Task: estimate the DFT (PBE) result for a free-standing 2D crystal of GeBi₂STe₃ (+3% in-plane uniaxial strain perpendicular to the shortest lattice vector) (remark: doubtful: the k-points may have missed a band edge, or a crossing of bands).
Answer: E_vac − E_VBM 5.31 eV

Task: estimate the r2SCAN meta-GGA result for Ag3Cu3Sn2 in Pmm2 (+0.75% biaxial strain in the (100) plane) (remark: doubtful).
Answer: E(ε) − E(0) 0.439 meV/atom

Task: estimate the PBE+U result for Cs₃FeZn₂F₉ in #194.
Answer: a-axis lattice constant 6.238 angstrom and c-axis lattice parameter 14.87 angstrom

Q: What does r2SCAN+rVV10 give for Ta₂Ti₃CN₄ in #8 (remark: doubtful: it includes the strain energy of another functional's geometry)?
A: The ΔE_f is -1.30 eV atom⁻¹.

Q: What does LAK give for IrCoGeSi in P21 (+1.5% uniaxial strain along [100])?
A: The calculated band gap is 0.00 eV.

Q: What does DFT (PBEsol) give for InGa₂AlAs₄ in #115 (-1.2% [100] uniaxial strain)?
A: The calculated min. direct gap is 0.344 eV.

Q: What does r2SCAN meta-GGA give for VHf₂NbC₄ in #47?
A: The calculated band gap is 0.00 eV.

Q: What does DFT (PBE) give for Ta2WPtSi4 in Pm?
A: The minimum distance from W to its nearest neighbors is 2.467 angstrom and the first-shell W bond distance (max.) is 2.624 angstrom.